Simulation summary

When C11b WSi2 (112)[1-10] symmetric tilt grain boundary containing interstitial N (most stable interstitial site, one solute atom per 0.82 nm²) is calculated with r²SCAN (remark: not checked against measurements), the segregation energy from an interstitial site in bulk WSi2 (negative if bound) is -1.55 eV.